First-principles data

With PET-MAD-S 1.6 (machine-learned potential), we obtain for Pb3Cd2S3Te2 (R3m) a bulk modulus of 53 GPa.

Calculations on Ag3P11 (#8) with DFT (PBEsol) yield a hole mass (harmonic mean over directions) of 0.321 m_e.

Calculations on AlGaS2Te (#25) (shear strain of +1.5% between the [100] and [001] directions) with DFT (PBEsol) (remark: doubtful) yield an electron effective mass of 0.46 electron masses.

Calculations on full-Heusler MnCo2Al ((001) in-plane biaxial strain of +1.5%) with DFT (LDA) yield a magnetic moment of 1.00 μB per atom. In the lab, unstrained MnCo2Al (Fm-3m) shows a saturation moment per atom of 1 μB.

With SG4, we obtain for Fe3Al2Si4 (Cmcm) a density of states within about 0.4 eV of the Fermi level of 0.315 states/eV per atom.

With hybrid DFT (HSE06), we obtain for Zn4SeSTe2 (#40) a formation energy of -0.72 eV per atom.

Calculations on ordered ZnS0.25Se0.75 (#26) with hybrid DFT (HSE06) yield a calculated band gap of 2.60 eV.

Calculations on FeMoO4Cl (#129) with r²SCAN+rVV10 yield a calculated band gap of 1.90 eV.